Calculated properties

| crystal | space group | method | result |
|---|---|---|---|
| ScAgTiSe4 | Imma | PET-OMat-S (machine-learned potential) | minimum optical phonon frequency ω_min at the Γ point (imaginary modes negative) -65.77 cm^-1 |
| Ba2SrWS6 | C2/m | SG4 | minimum optical phonon frequency ω_min at the Γ point (imaginary modes negative) -60.67 cm^-1 |
| CuLiK4AsP | Cm | PET-OMAD-S (machine-learned potential) | minimum optical phonon frequency ω_min at the Γ point (imaginary modes negative) 76.37 cm^-1 |
| SnAuRhSc | I-4m2 | PET-OMat-S (machine-learned potential) | minimum optical phonon frequency ω_min at the Γ point (imaginary modes negative) 64.16 cm^-1 |
| Ag2BaSbSi | I4mm | PET-OMat-S (machine-learned potential) | minimum optical phonon frequency ω_min at the Γ point (imaginary modes negative) 37.22 cm^-1 |
| Ga2MnS2Se2 | P1 | PET-OMat-S (machine-learned potential) | minimum optical phonon frequency ω_min at the Γ point (imaginary modes negative) 79.83 cm^-1 |
| KCaHgSb | P-43m | PBEsol | minimum optical phonon frequency ω_min at the Γ point (imaginary modes negative) 29.62 cm^-1; double refraction (ne − no) 0.000 |
| Zr2Mo3Ni | R-3m | SevenNet-l3i5 (machine-learned potential) | minimum optical phonon frequency ω_min at the Γ point (imaginary modes negative) 75.65 cm^-1 |
| Ni4Ru3Hf2 | C2/m | PET-OMat-S (machine-learned potential) | minimum optical phonon frequency ω_min at the Γ point (imaginary modes negative) 76.81 cm^-1 |
| Ni4Pd3Fe | Immm | PET-OMat-S (machine-learned potential) | minimum optical phonon frequency ω_min at the Γ point (imaginary modes negative) 108.6 cm^-1 |
| Rb3Cl2Br | P-3m1 | PBEsol | minimum optical phonon frequency ω_min at the Γ point (imaginary modes negative) 50.31 cm^-1; average ε∞ 2.465; zero-frequency electronic refractive index (directional average) 1.570; double refraction (ne − no) -0.001 |
| InAg6Cu2 | Immm | SevenNet-l3i5 (machine-learned potential) | minimum optical phonon frequency ω_min at the Γ point (imaginary modes negative) 63.66 cm^-1 |
| Mn8ReW3 | P3m1 | MACE-MPA-0 (machine-learned potential) | minimum optical phonon frequency ω_min at the Γ point (imaginary modes negative) 61.48 cm^-1 |
| GaInPt4Hf4Sb2 | I-4 | PET-OMat-S (machine-learned potential) | minimum optical phonon frequency ω_min at the Γ point (imaginary modes negative) 90.56 cm^-1 |
| CsRbNiC2 | P-6m2 | PBEsol | minimum optical phonon frequency ω_min at the Γ point (imaginary modes negative) 20.90 cm^-1 |
| GaPt2YCa | Imm2 | PBEsol | minimum optical phonon frequency ω_min at the Γ point (imaginary modes negative) 83.92 cm^-1 |